First-principles data

* Mn3NiO8Ti2 (space group R-3m): SevenNet-0 (machine-learned potential) (remark: not the ground state) transverse speed of sound in a polycrystal 3.198 km/s, elastic Debye temperature 473.1 K
* Co2GeSi (space group C2/m): PBE energy of formation -0.3 eV per atom
* PbSn4Te5 (space group I4/mmm), (110) face, d_slab = 9.7 Å: SCAN computed smallest direct gap 0.400 eV
* Ca2O6ScV (space group I4/m): PBEsol density 3.984 g/cm³, mean distance to the nearest neighbour 1.996 Å, lattice constant a 5.380 Å, lattice constant c 7.837 Å, mean distance from Ca to its 12 nearest neighbours 2.734 Å